We ran r2SCAN+D3(BJ)-ATM on NaLi2Se2S7 (space group Imm2) (remark: doubtful: the cell and its end members may not have kept one structure) and found that its mixing enthalpy with respect to Imm2 NaLi2Se9 and Imm2 NaLi2S9 is 7.453 meV atom⁻¹.